Relaxed structures from a DFT study of CH adsorbed on Si-terminated Mo3Si(110) precovered with 11.1 C per nm²

They can include metastable forms and reference structures, such as a clean host or a free molecule. Learned potentials proposed many of the starting structures, and made any amorphous part.

A slab (C15Mo48Si24), relaxed in rev-vdW-DF2 with the first 32 atoms held:
87
Lattice="11.9807 0 0 -3.9936 11.2955 0 0 0 20" pbc="T T F"
Si 5.99 0 6
Si 9.984 1.412 6
Si 1.997 2.824 6
Si 5.99 4.236 6
Si -1.997 5.648 6
Si 1.997 7.06 6
Si 5.99 8.472 6
Si -1.997 9.884 6
Mo 0.499 0.706 6.865
Mo 3.494 0.706 6.865
Mo -0.499 3.53 6.865
Mo 8.486 3.53 6.865
Mo 4.493 6.354 6.865
Mo 7.488 6.354 6.865
Mo 0.499 9.178 6.865
Mo 3.494 9.178 6.865
Mo 7.987 0.706 7.729
Mo 5.99 2.118 7.729
Mo 3.994 3.53 7.729
Mo 1.997 4.942 7.729
Mo 0 6.354 7.729
Mo -1.997 7.766 7.729
Mo 7.987 9.178 7.729
Mo 5.99 10.589 7.729
Mo 1.498 2.118 8.594
Mo 10.483 2.118 8.594
Mo 6.489 4.942 8.594
Mo 9.485 4.942 8.594
Mo 2.496 7.766 8.594
Mo 5.491 7.766 8.594
Mo -1.498 10.589 8.594
Mo 1.498 10.589 8.594
Si 0.071 8.426 9.346
Si 11.952 -0.001 9.402
Si -0.013 4.225 9.365
Si 4.013 5.639 9.425
Si 3.933 9.907 9.416
Si 4.027 1.372 9.508
Si 7.954 2.872 9.493
Si 8.004 7.104 9.476
Mo 9.39 0.717 10.303
Mo 2.576 3.462 10.332
Mo 1.489 6.116 10.258
Mo 6.544 0.868 10.395
Mo 5.493 3.548 10.438
Mo 6.404 9.298 10.412
Mo -1.496 6.528 10.488
Mo -2.648 9.224 10.464
Mo 10.059 3.48 11.022
Mo 0.014 10.373 10.979
Mo 0.028 2.057 11.076
Mo 5.942 6.449 11.06
Mo 3.753 7.839 11.128
Mo 1.995 0.59 11.207
Mo 8.085 5.05 11.233
C -1.017 8.337 11.402
Mo 1.039 8.157 11.937
Mo 0.37 4.687 11.985
Mo 3.417 4.877 12.146
Mo 4.183 10.584 12.13
C 10.1 1.567 12.199
Mo 4.614 1.839 12.186
C -1.682 5.274 12.207
C 2.718 9.269 12.228
Mo 7.233 10.875 12.211
C 2.455 6.695 12.294
Mo 8.183 7.762 12.401
Mo 8.041 2.303 12.476
C -2.883 10.189 12.51
C 6.586 0.893 12.587
C 5.01 3.81 12.764
Si 1.92 2.718 12.873
Si 5.799 8.639 12.908
Si 1.643 10.626 12.921
C 2.863 1.191 13.229
C 6.278 6.908 13.184
Mo -0.952 7.043 13.188
Si 6.268 5.045 13.265
C 0.13 9.676 13.294
C 7.875 4.18 13.4
Si -1.375 10.68 13.432
C 1.88 4.387 13.588
Si 9.039 5.543 13.595
C 5.707 10.348 13.641
Si 1.384 6.133 13.876
Si 9.476 0.84 13.976
C 9.252 7.356 14.008

A slab (C15Mo48Si24), relaxed in rev-vdW-DF2 with the first 32 atoms held:
87
Lattice="11.9807 0 0 -3.9936 11.2955 0 0 0 20" pbc="T T F"
Si 5.99 0 6
Si 9.984 1.412 6
Si 1.997 2.824 6
Si 5.99 4.236 6
Si -1.997 5.648 6
Si 1.997 7.06 6
Si 5.99 8.472 6
Si -1.997 9.884 6
Mo 0.499 0.706 6.865
Mo 3.494 0.706 6.865
Mo -0.499 3.53 6.865
Mo 8.486 3.53 6.865
Mo 4.493 6.354 6.865
Mo 7.488 6.354 6.865
Mo 0.499 9.178 6.865
Mo 3.494 9.178 6.865
Mo 7.987 0.706 7.729
Mo 5.99 2.118 7.729
Mo 3.994 3.53 7.729
Mo 1.997 4.942 7.729
Mo 0 6.354 7.729
Mo -1.997 7.766 7.729
Mo 7.987 9.178 7.729
Mo 5.99 10.589 7.729
Mo 1.498 2.118 8.594
Mo 10.483 2.118 8.594
Mo 6.489 4.942 8.594
Mo 9.485 4.942 8.594
Mo 2.496 7.766 8.594
Mo 5.491 7.766 8.594
Mo -1.498 10.589 8.594
Mo 1.498 10.589 8.594
Si 0.006 8.43 9.278
Si 11.93 0.031 9.38
Si 0.024 4.253 9.37
Si 3.937 9.905 9.432
Si 7.934 2.833 9.511
Si 4.007 5.639 9.455
Si 8.007 7.094 9.465
Si 4.025 1.384 9.561
Mo 9.379 0.659 10.31
Mo 2.55 3.559 10.324
Mo 1.503 6.244 10.347
Mo 5.507 3.532 10.448
Mo -2.754 9.29 10.402
Mo 6.4 9.275 10.403
Mo 6.526 0.777 10.477
Mo -1.479 6.547 10.451
Mo 10.08 3.393 10.979
C -0.986 8.446 11.022
Mo 1.937 8.946 11.011
Mo 0.069 2.056 11.061
Mo 6.033 6.4 11.111
Mo 4.065 7.73 11.108
Mo -0.062 10.318 11.133
Mo 2.021 0.629 11.249
Mo 8.146 5.01 11.235
C -1.686 5.164 12.02
Mo 0.398 4.754 12.066
Mo 4.202 10.468 12.12
C 10.129 1.55 12.177
Mo 3.474 4.96 12.229
Mo 7.258 10.868 12.184
Mo 4.654 1.925 12.261
C 0.831 7.042 12.26
Mo 8.017 2.21 12.42
Mo 8.341 7.782 12.368
C -2.833 10.242 12.566
C 6.486 0.787 12.687
Si 1.914 2.837 12.813
C 5.091 3.914 12.784
C 2.933 8.953 12.916
Mo -0.658 8.063 12.965
Si 5.928 8.628 12.961
Si 2.489 7.148 13.14
Si 1.732 10.43 13.111
C 6.505 6.917 13.231
C 2.859 1.379 13.285
C 8.037 4.179 13.347
Si 6.429 5.048 13.356
C 1.847 4.586 13.452
Si 9.334 5.495 13.531
C 0.035 9.905 13.513
Si -1.468 10.928 13.619
C 5.77 10.324 13.655
C -2.359 7.304 13.808
Si 9.454 0.798 13.926

A slab (C15Mo48Si24), relaxed in rev-vdW-DF2 with the first 32 atoms held:
87
Lattice="11.9807 0 0 -3.9936 11.2955 0 0 0 20" pbc="T T F"
Si 5.99 0 6
Si 9.984 1.412 6
Si 1.997 2.824 6
Si 5.99 4.236 6
Si -1.997 5.648 6
Si 1.997 7.06 6
Si 5.99 8.472 6
Si -1.997 9.884 6
Mo 0.499 0.706 6.865
Mo 3.494 0.706 6.865
Mo -0.499 3.53 6.865
Mo 8.486 3.53 6.865
Mo 4.493 6.354 6.865
Mo 7.488 6.354 6.865
Mo 0.499 9.178 6.865
Mo 3.494 9.178 6.865
Mo 7.987 0.706 7.729
Mo 5.99 2.118 7.729
Mo 3.994 3.53 7.729
Mo 1.997 4.942 7.729
Mo 0 6.354 7.729
Mo -1.997 7.766 7.729
Mo 7.987 9.178 7.729
Mo 5.99 10.589 7.729
Mo 1.498 2.118 8.594
Mo 10.483 2.118 8.594
Mo 6.489 4.942 8.594
Mo 9.485 4.942 8.594
Mo 2.496 7.766 8.594
Mo 5.491 7.766 8.594
Mo -1.498 10.589 8.594
Mo 1.498 10.589 8.594
Si -0.02 8.44 9.268
Si 11.927 0.036 9.371
Si 0.016 4.254 9.387
Si 8.019 7.037 9.438
Si 3.976 9.897 9.412
Si 7.934 2.851 9.498
Si 4.015 5.643 9.463
Si 4.02 1.352 9.584
Mo 9.367 0.658 10.312
Mo 2.543 3.546 10.328
Mo -2.81 9.251 10.319
Mo 6.562 0.78 10.444
Mo 5.495 3.533 10.45
Mo 1.506 6.242 10.363
Mo 6.402 9.284 10.407
Mo -1.355 6.515 10.622
Mo 1.924 9.152 10.852
Mo 10.061 3.38 10.99
Mo 0.043 2.006 11.065
Mo 6.038 6.457 11.113
Mo 3.996 7.736 11.122
Mo 8.134 4.994 11.226
Mo 1.987 0.573 11.26
Mo -0.221 10.079 11.302
C -1.563 8.355 11.584
Mo 0.383 4.612 12.11
C -1.72 5.098 12.131
C 10.065 1.536 12.187
Mo 4.632 1.813 12.228
C 0.532 6.743 12.181
Mo 4.138 10.47 12.152
Mo 7.194 10.875 12.22
Mo 3.441 4.937 12.252
Mo 7.963 2.184 12.427
Mo 8.406 7.899 12.491
C -2.926 10.237 12.615
C 6.449 0.692 12.658
C 5.038 3.809 12.735
Si 1.948 2.762 12.811
C 2.801 8.927 12.768
Si 2.248 7.124 12.961
Si 5.922 8.6 12.954
Si 1.612 10.36 13.125
C 6.488 6.877 13.238
Mo -0.733 7.813 13.23
C 2.856 1.277 13.269
Si 6.347 5.005 13.297
C 7.952 4.133 13.358
C 1.854 4.518 13.485
Si 9.237 5.421 13.602
C -0.07 9.745 13.588
C 5.691 10.296 13.662
Si -1.536 10.847 13.694
Si 9.403 0.782 13.954
C -2.48 7.183 14.031

A slab (C16HMo48Si24), relaxed in rev-vdW-DF2 with the first 32 atoms held:
89
Lattice="11.9807 0 0 -3.9936 11.2955 0 0 0 22.5" pbc="T T F"
Si 5.99 0 6
Si 9.984 1.412 6
Si 1.997 2.824 6
Si 5.99 4.236 6
Si -1.997 5.648 6
Si 1.997 7.06 6
Si 5.99 8.472 6
Si -1.997 9.884 6
Mo 0.499 0.706 6.865
Mo 3.494 0.706 6.865
Mo -0.499 3.53 6.865
Mo 8.486 3.53 6.865
Mo 4.493 6.354 6.865
Mo 7.488 6.354 6.865
Mo 0.499 9.178 6.865
Mo 3.494 9.178 6.865
Mo 7.987 0.706 7.729
Mo 5.99 2.118 7.729
Mo 3.994 3.53 7.729
Mo 1.997 4.942 7.729
Mo 0 6.354 7.729
Mo -1.997 7.766 7.729
Mo 7.987 9.178 7.729
Mo 5.99 10.589 7.729
Mo 1.498 2.118 8.594
Mo 10.483 2.118 8.594
Mo 6.489 4.942 8.594
Mo 9.485 4.942 8.594
Mo 2.496 7.766 8.594
Mo 5.491 7.766 8.594
Mo -1.498 10.589 8.594
Mo 1.498 10.589 8.594
Si -0.04 8.448 9.266
Si 0.031 4.285 9.394
Si 3.987 5.646 9.438
Si 3.988 9.93 9.389
Si 7.987 11.276 9.393
Si 7.96 2.863 9.482
Si 8.009 7.108 9.463
Si 4.035 1.411 9.584
Mo 2.548 3.527 10.292
Mo 9.411 0.671 10.354
Mo 6.587 0.831 10.41
Mo -1.48 6.512 10.445
Mo -2.586 9.193 10.42
Mo 6.425 9.305 10.374
Mo 5.499 3.507 10.525
Mo 1.372 6.395 10.518
C 2.357 9.928 10.691
Mo 0.206 10.362 10.901
Mo 10.077 3.45 10.996
Mo 5.951 6.472 11.013
Mo 0.058 2.011 11.066
Mo 3.77 7.9 11.058
Mo 2.026 0.573 11.222
Mo 8.089 5.033 11.185
C -0.066 8.12 11.228
Mo 0.345 4.644 12.046
Mo 3.517 4.954 12.068
C 10.145 1.565 12.183
C -1.702 5.232 12.16
Mo 4.005 10.463 12.177
Mo 7.268 10.796 12.215
Mo 8.238 7.763 12.314
Mo 8.064 2.293 12.433
C 2.656 6.846 12.352
C -2.756 10.092 12.424
C 6.657 0.782 12.52
Mo 4.679 1.53 12.484
Mo 1.577 8.656 12.473
C 5.003 3.559 12.636
Si 1.958 2.791 12.812
Si 5.731 8.558 12.841
Mo -0.795 7.089 12.957
C 0.454 10.452 13.018
Si 6.187 4.99 13.102
C 6.367 6.877 13.17
C 2.745 1.234 13.262
C 7.834 4.19 13.31
Si 9.04 5.542 13.527
Si -1.335 10.727 13.475
C 1.931 4.409 13.601
C 5.71 10.287 13.56
Si 1.638 6.166 13.757
Si 9.47 0.773 13.891
C -2.537 7.312 13.873
Si 2.009 10.958 13.972
C 0.82 7.678 14.282
H 0.482 8.049 15.255

A slab (C16HMo48Si24), relaxed in rev-vdW-DF2 with the first 32 atoms held:
89
Lattice="11.9807 0 0 -3.9936 11.2955 0 0 0 22.5" pbc="T T F"
Si 5.99 0 6
Si 9.984 1.412 6
Si 1.997 2.824 6
Si 5.99 4.236 6
Si -1.997 5.648 6
Si 1.997 7.06 6
Si 5.99 8.472 6
Si -1.997 9.884 6
Mo 0.499 0.706 6.865
Mo 3.494 0.706 6.865
Mo -0.499 3.53 6.865
Mo 8.486 3.53 6.865
Mo 4.493 6.354 6.865
Mo 7.488 6.354 6.865
Mo 0.499 9.178 6.865
Mo 3.494 9.178 6.865
Mo 7.987 0.706 7.729
Mo 5.99 2.118 7.729
Mo 3.994 3.53 7.729
Mo 1.997 4.942 7.729
Mo 0 6.354 7.729
Mo -1.997 7.766 7.729
Mo 7.987 9.178 7.729
Mo 5.99 10.589 7.729
Mo 1.498 2.118 8.594
Mo 10.483 2.118 8.594
Mo 6.489 4.942 8.594
Mo 9.485 4.942 8.594
Mo 2.496 7.766 8.594
Mo 5.491 7.766 8.594
Mo -1.498 10.589 8.594
Mo 1.498 10.589 8.594
Si 0.106 8.419 9.284
Si -0.003 4.252 9.383
Si 3.995 5.638 9.394
Si 3.929 9.891 9.424
Si -3.988 11.278 9.409
Si 4.019 1.387 9.507
Si 7.966 2.86 9.514
Si 8.008 7.095 9.474
Mo 9.44 0.674 10.294
Mo 2.522 3.541 10.346
Mo 1.486 6.16 10.301
Mo 6.583 0.828 10.41
Mo 5.457 3.514 10.4
Mo 6.412 9.271 10.413
Mo -1.499 6.57 10.524
Mo -2.678 9.215 10.553
Mo 10.13 3.433 11.003
Mo 5.885 6.373 11.027
C -0.686 8.415 11.05
Mo 0.081 10.388 10.962
Mo 0.079 2.054 11.062
Mo 3.737 7.826 11.132
Mo 2.103 0.624 11.227
Mo 8.063 4.998 11.204
C -1.743 5.164 12.072
Mo 4.246 10.523 12.119
C 10.174 1.545 12.19
Mo 4.692 1.884 12.191
Mo 3.486 4.843 12.168
Mo 1.047 8.053 12.23
Mo 7.321 10.848 12.202
Mo 0.374 4.989 12.268
C 2.47 6.587 12.295
Mo 8.025 7.574 12.26
Mo 8.107 2.272 12.435
C 2.786 9.165 12.361
C -2.687 10.299 12.476
C 6.622 0.907 12.621
Si 1.853 2.823 12.769
Si 1.748 10.618 12.836
C 5.024 3.762 12.877
Si 5.809 8.612 12.91
Mo -1.423 8.37 13.025
C 2.907 1.406 13.224
C 6.092 6.845 13.177
C 7.929 4.171 13.313
Si 6.301 5.017 13.271
C 0.173 9.891 13.29
C -0.005 6.838 13.507
Si 9.227 5.441 13.583
C 5.786 10.335 13.614
Si -1.311 10.945 13.587
C 1.974 4.369 13.841
Si 9.538 0.829 13.95
C 9.115 7.231 13.86
Si 1.748 6.257 14.125
H 2.056 3.94 14.852

A slab (C16HMo48Si24), relaxed in rev-vdW-DF2 with the first 32 atoms held:
89
Lattice="11.9807 0 0 -3.9936 11.2955 0 0 0 22.5" pbc="T T F"
Si 5.99 0 6
Si 9.984 1.412 6
Si 1.997 2.824 6
Si 5.99 4.236 6
Si -1.997 5.648 6
Si 1.997 7.06 6
Si 5.99 8.472 6
Si -1.997 9.884 6
Mo 0.499 0.706 6.865
Mo 3.494 0.706 6.865
Mo -0.499 3.53 6.865
Mo 8.486 3.53 6.865
Mo 4.493 6.354 6.865
Mo 7.488 6.354 6.865
Mo 0.499 9.178 6.865
Mo 3.494 9.178 6.865
Mo 7.987 0.706 7.729
Mo 5.99 2.118 7.729
Mo 3.994 3.53 7.729
Mo 1.997 4.942 7.729
Mo 0 6.354 7.729
Mo -1.997 7.766 7.729
Mo 7.987 9.178 7.729
Mo 5.99 10.589 7.729
Mo 1.498 2.118 8.594
Mo 10.483 2.118 8.594
Mo 6.489 4.942 8.594
Mo 9.485 4.942 8.594
Mo 2.496 7.766 8.594
Mo 5.491 7.766 8.594
Mo -1.498 10.589 8.594
Mo 1.498 10.589 8.594
Si -0.059 8.466 9.272
Si 0.025 4.293 9.396
Si 4.008 9.905 9.355
Si 7.987 11.27 9.389
Si 4.008 1.412 9.523
Si 7.95 2.852 9.493
Si 3.971 5.656 9.45
Si 8.009 7.09 9.47
Mo 9.417 0.648 10.34
Mo 2.516 3.531 10.316
Mo 5.478 3.535 10.449
Mo 6.504 9.251 10.374
Mo 6.552 0.823 10.478
Mo 1.343 6.443 10.521
Mo -1.515 6.529 10.458
Mo -2.587 9.186 10.454
C 2.362 9.916 10.669
Mo 0.216 10.402 10.915
Mo 10.062 3.434 10.999
Mo 5.963 6.46 11.046
Mo 3.782 7.882 11.05
Mo 0.06 2.002 11.063
Mo 2.031 0.575 11.193
Mo 8.078 5.004 11.212
C -0.059 8.148 11.239
Mo 0.306 4.662 12.035
Mo 4.196 10.383 11.988
C 10.118 1.579 12.141
Mo 3.414 4.952 12.099
C -1.728 5.223 12.137
Mo 7.304 10.817 12.201
Mo 4.621 1.878 12.338
Mo 7.889 2.179 12.361
C 2.667 6.864 12.377
Mo 8.238 7.745 12.36
Mo 1.541 8.638 12.488
C -2.694 10.106 12.459
C 5.003 3.931 12.665
Si 1.917 2.834 12.841
Si 5.761 8.574 12.856
Mo -0.825 7.115 12.985
C 0.565 10.543 12.997
C 2.753 1.308 13.227
C 6.348 6.897 13.176
Si 6.236 0.007 13.292
C 7.862 4.145 13.316
Si 6.294 5.057 13.286
Si -1.221 10.806 13.444
C 1.828 4.463 13.628
Si 9.087 5.464 13.562
C 5.758 10.309 13.56
Si 1.542 6.226 13.732
Si 9.38 0.773 13.797
C 6.153 1.752 13.799
C 9.352 7.243 13.909
C 0.644 7.759 14.153
H 6.186 2.263 14.764

A slab (C16HMo48Si24), relaxed in rev-vdW-DF2 with the first 32 atoms held:
89
Lattice="11.9807 0 0 -3.9936 11.2955 0 0 0 22.5" pbc="T T F"
Si 5.99 0 6
Si 9.984 1.412 6
Si 1.997 2.824 6
Si 5.99 4.236 6
Si -1.997 5.648 6
Si 1.997 7.06 6
Si 5.99 8.472 6
Si -1.997 9.884 6
Mo 0.499 0.706 6.865
Mo 3.494 0.706 6.865
Mo -0.499 3.53 6.865
Mo 8.486 3.53 6.865
Mo 4.493 6.354 6.865
Mo 7.488 6.354 6.865
Mo 0.499 9.178 6.865
Mo 3.494 9.178 6.865
Mo 7.987 0.706 7.729
Mo 5.99 2.118 7.729
Mo 3.994 3.53 7.729
Mo 1.997 4.942 7.729
Mo 0 6.354 7.729
Mo -1.997 7.766 7.729
Mo 7.987 9.178 7.729
Mo 5.99 10.589 7.729
Mo 1.498 2.118 8.594
Mo 10.483 2.118 8.594
Mo 6.489 4.942 8.594
Mo 9.485 4.942 8.594
Mo 2.496 7.766 8.594
Mo 5.491 7.766 8.594
Mo -1.498 10.589 8.594
Mo 1.498 10.589 8.594
Si 0.013 0.001 9.418
Si 7.995 2.893 9.407
Si -0.013 4.208 9.397
Si 3.995 5.669 9.373
Si 3.984 9.907 9.395
Si 3.969 1.405 9.463
Si 7.994 7.083 9.536
Si 0.033 8.486 9.498
Mo 6.517 0.87 10.186
Mo 1.477 6.146 10.268
Mo 9.394 0.747 10.387
Mo 5.415 3.536 10.352
Mo 2.545 3.567 10.362
Mo 6.442 9.312 10.362
Mo -1.357 6.324 10.585
Mo -2.541 9.083 10.624
Mo 9.937 3.46 11.048
Mo 2.116 0.576 11.148
Mo 0.207 2.134 11.065
Mo 5.762 6.507 11.103
Mo 3.52 7.89 11.088
Mo 7.811 4.996 11.196
Mo 0.61 10.541 11.252
Mo 4.463 1.897 12.025
Mo 7.325 2.363 12.049
Mo 3.814 10.558 11.98
C 10.523 1.607 12.126
Mo 3.641 4.957 12.093
C -1.722 7.805 12.064
C 2.254 9.188 12.103
Mo 7.278 10.851 12.161
C 5.863 4.425 12.254
C 2.294 6.624 12.3
Mo 8.044 7.537 12.284
Mo 0.588 7.93 12.272
C 6.07 0.623 12.387
C -2.781 10.315 12.382
C -1.344 4.779 12.454
Mo 0.704 4.991 12.455
Si 5.608 8.944 12.795
Si 2.005 2.794 12.922
C 2.868 1.248 13.23
C 6.036 7.282 13.17
Si 9.049 4.042 13.331
C 0.107 9.747 13.272
Si 9.301 1.091 13.378
C 8.282 5.723 13.441
Si -1.362 10.761 13.433
Mo -1.6 6.433 13.463
C 5.578 10.612 13.521
C 2.358 4.394 13.717
Si 6.429 5.591 13.651
Si 1.8 10.352 13.669
C 0.287 6.59 13.996
C 8.459 2.516 14.145
Si 2.106 6.182 14.228
H 7.897 2.49 15.084

A slab (C15Mo48Si24), relaxed in rev-vdW-DF2 with the first 32 atoms held:
87
Lattice="11.9807 0 0 -3.9936 11.2955 0 0 0 22.5" pbc="T T F"
Si 5.99 0 6
Si 9.984 1.412 6
Si 1.997 2.824 6
Si 5.99 4.236 6
Si -1.997 5.648 6
Si 1.997 7.06 6
Si 5.99 8.472 6
Si -1.997 9.884 6
Mo 0.499 0.706 6.865
Mo 3.494 0.706 6.865
Mo -0.499 3.53 6.865
Mo 8.486 3.53 6.865
Mo 4.493 6.354 6.865
Mo 7.488 6.354 6.865
Mo 0.499 9.178 6.865
Mo 3.494 9.178 6.865
Mo 7.987 0.706 7.729
Mo 5.99 2.118 7.729
Mo 3.994 3.53 7.729
Mo 1.997 4.942 7.729
Mo 0 6.354 7.729
Mo -1.997 7.766 7.729
Mo 7.987 9.178 7.729
Mo 5.99 10.589 7.729
Mo 1.498 2.118 8.594
Mo 10.483 2.118 8.594
Mo 6.489 4.942 8.594
Mo 9.485 4.942 8.594
Mo 2.496 7.766 8.594
Mo 5.491 7.766 8.594
Mo -1.498 10.589 8.594
Mo 1.498 10.589 8.594
Si -0.041 8.454 9.26
Si 0.036 4.287 9.397
Si 3.989 5.645 9.435
Si 3.987 9.929 9.39
Si 7.982 11.286 9.391
Si 7.95 2.86 9.488
Si 8.004 7.107 9.454
Si 4.029 1.415 9.574
Mo 9.411 0.665 10.348
Mo 2.541 3.529 10.289
Mo 6.561 0.825 10.422
Mo -1.514 6.523 10.45
Mo -2.617 9.214 10.414
Mo 6.432 9.3 10.37
Mo 5.487 3.508 10.526
Mo 1.368 6.408 10.532
C 2.353 9.872 10.716
Mo 0.182 10.378 10.905
Mo 10.068 3.451 10.995
Mo 5.958 6.475 11.015
Mo 3.806 7.885 11.037
Mo 0.057 2.024 11.066
Mo 2.023 0.58 11.226
Mo 8.093 5.038 11.193
C -0.025 8.13 11.181
Mo 0.342 4.647 12.034
Mo 3.462 4.972 12.097
C 10.145 1.565 12.18
C -1.69 5.223 12.176
Mo 4.012 10.474 12.161
Mo 7.26 10.8 12.216
Mo 8.262 7.772 12.331
Mo 8.055 2.288 12.41
C 2.678 6.886 12.383
Mo 1.635 8.664 12.422
C -2.766 10.102 12.431
C 6.647 0.772 12.542
Mo 4.694 1.535 12.504
C 4.967 3.586 12.619
Si 1.942 2.801 12.834
Si 5.738 8.566 12.842
Mo -0.766 7.089 12.867
C 0.423 10.37 13.037
Si 6.18 4.991 13.11
C 6.392 6.884 13.165
C 2.752 1.247 13.275
C 7.829 4.191 13.302
Si 9.052 5.535 13.544
Si -1.344 10.737 13.473
C 1.938 4.459 13.578
C 5.706 10.293 13.566
Si 1.512 6.242 13.759
Si 9.462 0.781 13.888
C -2.496 7.306 13.858
Si 1.991 10.912 13.972
